Formula & Symmetry & System & Method & Remark & Result \\
\hline
S3 Se3 Sn2 Zr1 & - & 2D sheet & DFT-PBE & doubtful & ionization energy 6.16 eV \\
I2 Mg1 & #137 & - & rVV10 & - & mean electron mass 0.26 m_e \\
Al6 C2 Sc1 Te2 & #6 & - & DFT-PBEsol & - & volume 18.1 Å³/atom \\
Mn2SeSO8 & Amm2 & spins alternating (100) planes & DFT-PBE & - & calculated smallest direct gap 1.664 eV \\